{"formula": "PdSb2 on CdTe(110)", "xc": "r2SCAN with HSE06 band edges", "remark": "this method failed its lab check", "Schottky barrier height for electrons [eV]": 0.58, "Schottky barrier height for holes [eV]": 0.66}
{"formula": "AlSb(001) covered by RhGa", "xc": "r2SCAN with HSE06 band edges", "remark": "this method failed its lab check", "Schottky barrier height for electrons [eV]": 1.02, "Schottky barrier height for holes [eV]": 0.55}
{"formula": "Ti2Ga on InGaP2(110)", "xc": "r2SCAN with HSE06 band edges", "remark": "this method failed its lab check", "Schottky barrier height for electrons [eV]": 0.84, "Schottky barrier height for holes [eV]": 0.89}
{"formula": "VRh on N-terminated diamond(110)", "xc": "r2SCAN with HSE06 band edges", "remark": "this method failed its lab check", "Schottky barrier height for electrons [eV]": 2.62, "Schottky barrier height for holes [eV]": 2.67}
{"formula": "cubic Al(111) on a rhombohedral ZnSnF6(01-12) substrate", "xc": "r2SCAN+rVV10 with HSE06 band edges", "remark": "this method failed a lab check: a barrier's change between two metals on one substrate", "Schottky barrier height for electrons [eV]": 0.11, "Schottky barrier height for holes [eV]": 6.21}
{"formula": "monolayer PtSe2 on W(100)", "xc": "r2SCAN+rVV10 with HSE06 band edges", "remark": "the sheet didn't stay whole; this method failed a lab check: a barrier's change between two contacts, against spectra", "Schottky barrier height for electrons [eV]": 1.848, "Schottky barrier height for holes [eV]": -0.106}
{"formula": "film of Ta(110) on LaScO3(001) (orthorhombic perovskite structure)", "xc": "r2SCAN+rVV10 with HSE06 band edges", "Schottky barrier height for electrons [eV]": 1.86}
{"formula": "Si(110) covered by Ti5Si3, with As segregation", "xc": "r2SCAN with HSE06 band edges", "remark": "this method failed its lab check", "Schottky barrier height for electrons [eV]": 0.27, "Schottky barrier height for holes [eV]": 0.85}
{"formula": "amorphous Nb2O5 on AlGaAs2", "xc": "r2SCAN with hybrid band edges", "remark": "a learned potential made the glass; this method failed its lab check", "CBO (barrier for electrons) [eV]": -0.38, "VBO (barrier for holes) [eV]": 3.913}
{"formula": "cubic Nb3Sn(110) on an orthorhombic FeAs2(010) substrate", "xc": "r2SCAN+rVV10 with HSE06 band edges", "remark": "this method failed a lab check: a barrier's change between two metals on one substrate", "Schottky barrier height for electrons [eV]": 0.40, "Schottky barrier height for holes [eV]": 0.93}
{"formula": "AlGaAs2(001) covered by YRh5", "xc": "r2SCAN with HSE06 band edges", "remark": "this method failed its lab check", "Schottky barrier height for electrons [eV]": 0.84, "Schottky barrier height for holes [eV]": 0.90}
{"formula": "InGaAs2(001) covered by ScCo", "xc": "r2SCAN with HSE06 band edges", "remark": "this method failed its lab check", "Schottky barrier height for electrons [eV]": -0.33, "Schottky barrier height for holes [eV]": 0.85}
{"formula": "tetragonal Hf3Te2(001) on a cubic ZnTe(110) substrate", "xc": "r2SCAN+rVV10 with HSE06 band edges", "remark": "this method failed a lab check: a barrier's change between two metals on one substrate", "Schottky barrier height for electrons [eV]": 0.77, "Schottky barrier height for holes [eV]": 1.26}
{"formula": "TiAl(101) on BN(0001) (layered boron nitride structure)", "xc": "r2SCAN+rVV10 with HSE06 band edges", "Schottky barrier height for electrons [eV]": 3.14}
{"formula": "hexagonal Pd2Si(10-10) on a hexagonal GaS(0001) substrate", "xc": "r2SCAN+rVV10 with HSE06 band edges", "remark": "this method failed a lab check: a barrier's change between two metals on one substrate", "Schottky barrier height for electrons [eV]": 0.35, "Schottky barrier height for holes [eV]": 1.93}
{"formula": "AlGaN2(0001) covered by Hf2Ga3", "xc": "r2SCAN with HSE06 band edges", "remark": "this method failed its lab check", "Schottky barrier height for electrons [eV]": 1.20, "Schottky barrier height for holes [eV]": 2.98}
{"formula": "film of Al(111) on MgF2(110) (rutile structure)", "xc": "r2SCAN+rVV10 with HSE06 band edges", "Schottky barrier height for electrons [eV]": 2.22}
{"formula": "amorphous Be2Y2O5/monolayer WSe2 interface", "xc": "r2SCAN with hybrid band edges", "remark": "a learned potential made the glass; this method failed its lab check", "CBO (barrier for electrons) [eV]": 2.853, "VBO (barrier for holes) [eV]": 1.963}
{"formula": "amorphous Al0.5Y0.5O1.29N0.14 on GaN", "xc": "r2SCAN with hybrid band edges", "remark": "a learned potential made the glass; this method failed a lab check: barrier for electrons", "CBO (barrier for electrons) [eV]": 1.733}
{"formula": "hexagonal MoN(11-20) on a hexagonal InGaO3(0001) substrate", "xc": "r2SCAN+rVV10 with HSE06 band edges", "remark": "this method failed a lab check: a barrier's change between two metals on one substrate", "Schottky barrier height for electrons [eV]": -0.33, "Schottky barrier height for holes [eV]": 3.63}
{"formula": "NiSb on H-terminated diamond(111)", "xc": "r2SCAN with HSE06 band edges", "remark": "this method failed its lab check", "Schottky barrier height for electrons [eV]": 4.78, "Schottky barrier height for holes [eV]": 0.52}
{"formula": "monolayer MoSe2 on TaSe2", "xc": "r2SCAN+rVV10 with HSE06 band edges", "remark": "this method failed a lab check: a barrier's change between two contacts, against spectra", "Schottky barrier height for electrons [eV]": 1.586, "Schottky barrier height for holes [eV]": 0.219}
{"formula": "BP(110) covered by ErSi", "xc": "r2SCAN with HSE06 band edges", "remark": "this method failed a lab check: a barrier's change between two contacts on one III–V crystal; this method failed a lab check: a barrier's change between two nitrides or other such compounds on Si or Ge; 4f levels left out", "Schottky barrier height for electrons [eV]": 1.37, "Schottky barrier height for holes [eV]": 0.58}
{"formula": "Cd2SeTe(001) covered by Sn", "xc": "r2SCAN with HSE06 band edges", "remark": "this method failed a lab check: a barrier's change between two contacts on one III–V crystal; this method failed a lab check: a barrier's change between two nitrides or other such compounds on Si or Ge", "Schottky barrier height for electrons [eV]": 0.00, "Schottky barrier height for holes [eV]": 1.10}